Calculated properties

ordered InP0.25Sb0.75 (R3m) (ε_[0001] = -0.75%, uniaxial) was studied in PBEsol, where its near-Fermi-level density of states (DOS, window half-width ≈ 0.2 eV) equals 0.053 states/eV per atom, its E_strained − E_unstrained equals 0.432 meV per atom and its σ (uniaxial, tension positive) equals -0.565 GPa.
MoNb7 (I4/mmm) was studied in LDA (VWN), where its near-Fermi-level density of states (DOS, window half-width ≈ 0.2 eV) equals 1.273 states/eV per atom.
Within LDA, SnHgSeTe (P3m1) is found to have a near-Fermi-level density of states (DOS, window half-width ≈ 0.2 eV) of 0.263 states/eV per atom.
TaAg8 (I4/mmm) (-0.8% biaxial strain in the (001) plane) was studied in PBEsol, where its near-Fermi-level density of states (DOS, window half-width ≈ 0.2 eV) equals 0.595 states/eV per atom, its E_strained − E_unstrained equals 0.404 meV per atom and its mean in-plane normal stress in the tension-positive convention equals -0.533 GPa.
GaInRh4La4 (C2/m) was studied in WC, where its near-Fermi-level density of states (DOS, window half-width ≈ 0.2 eV) equals 0.777 states/eV per atom.
Within optPBE-vdW, Pd7Ti (Fm-3m) (pressure: 3 GPa) is found to have a near-Fermi-level density of states (DOS, window half-width ≈ 0.2 eV) of 1.102 states/eV per atom, an arithmetic mean of the Voigt and Reuss shear moduli of 63.60 GPa, a VRH Young's modulus of 171.1 GPa, a c11 of 230.0 GPa, a c12 of 160.4 GPa and a c44 of 95.15 GPa.
A15 trimolybdenum silicide was studied in LDA (remark: doubtful), where its near-Fermi-level density of states (DOS, window half-width ≈ 0.2 eV) equals 0.503 states/eV per atom.
SnHf2Se6 (C2/m) (fixed Ti2SnSe6 cell) was studied in rev-vdW-DF2, where its near-Fermi-level density of states (DOS, window half-width ≈ 0.2 eV) equals 0.170 states/eV per atom.
Within GAM, GaRu2YC (Cmcm) is found to have a near-Fermi-level density of states (DOS, window half-width ≈ 0.2 eV) of 0.868 states/eV per atom.
AuIr2Zr (P4/mmm) (ε_[001] = +2%, uniaxial) was studied in WC, where its near-Fermi-level density of states (DOS, window half-width ≈ 0.2 eV) equals 0.777 states/eV per atom and its average band velocity magnitude at E_F equals 3.343 10⁵ m/s.
Within r2SCAN, AgRh5 (Cmmm) is found to have a near-Fermi-level density of states (DOS, window half-width ≈ 0.2 eV) of 1.668 states/eV per atom, an arithmetic mean of the Voigt and Reuss shear moduli of 105.8 GPa, a VRH Young's modulus of 276.0 GPa, a VRH Poisson's ratio of 0.305, an isotropic aggregate V_P of 5.586 km/s and a S-wave velocity of the polycrystalline material of 2.960 km/s.
Mo5Al (Cmmm) (+1.5% (010) biaxial strain) was studied in HSEsol, where its near-Fermi-level density of states (DOS, window half-width ≈ 0.2 eV) equals 0.651 states/eV per atom, its E_strained − E_unstrained equals 8.671 meV per atom and its mean in-plane normal stress in the tension-positive convention equals 5.924 GPa.
Within r2SCAN, Ni2Nb3Si3Ge (Cm) is found to have a near-Fermi-level density of states (DOS, window half-width ≈ 0.2 eV) of 0.481 states/eV per atom.
Within LDA, Ni5IrWTa (Amm2) is found to have a near-Fermi-level density of states (DOS, window half-width ≈ 0.2 eV) of 0.694 states/eV per atom.
SnTa4C2As (P-6m2) (+1.6% (0001) biaxial strain) was studied in PBEsol, where its near-Fermi-level density of states (DOS, window half-width ≈ 0.2 eV) equals 0.379 states/eV per atom, its E_strained − E_unstrained equals 5.024 meV per atom and its mean in-plane normal stress in the tension-positive convention equals 3.408 GPa.
Bi2CuO6 (C2) was studied in r2SCAN, where its near-Fermi-level density of states (DOS, window half-width ≈ 0.2 eV) equals 0.123 states/eV per atom, its spin polarization near the Fermi level equals -61.41 % and its largest local magnetic moment (spin contribution) equals 0.650 μB.